Computed values

Calculations on the reaction O-H* + O-Sb(OEt)2* → (O)2Sb(OEt)* + EtOH (later ligand exchange; following O-H* + Sb(OEt)3 → O-Sb(OEt)2* + EtOH; the grafted Sb is bonded to one O of the surface) on amorphous SiO2 with 4.1 OH per nm² (1.45 nm² cell) with transition-state theory on RPBE//r2SCAN+rVV10 (remark: r2SCAN+rVV10 missed its lab check on barriers; one patch of a glass that a learned potential made) yield a log10 of the rate constant of crossing the barrier in s⁻¹ (100 °C) of 9.4, a log10 of the rate constant of crossing the barrier in s⁻¹ (200 °C) of 10.1, a log10 of the rate constant of crossing the barrier in s⁻¹ (300 °C) of 10.5 and a log10 of the rate constant of crossing the barrier in s⁻¹ (400 °C) of 10.8.